| formula | case | functional | remark | energy change on splitting the molecule into two hydroxyl groups [eV] |
|---|---|---|---|---|
| water interstitial (H2O or 2 OH) in a-InGaZnO₄ (low density, 5.24 g cm⁻³) | at a site beside a void where it rests at charge 0 as two hydroxyls, with O bonded to Zn at 1.99 Å, Zn at 2.04 Å, In at 2.25 Å, and O bonded to Zn at 2.02 Å, In at 2.18 Å | DFT (r2SCAN) | a learned potential made the glass; not checked against measurements, and a related check on crystals missed; one site in one model | -0.06 |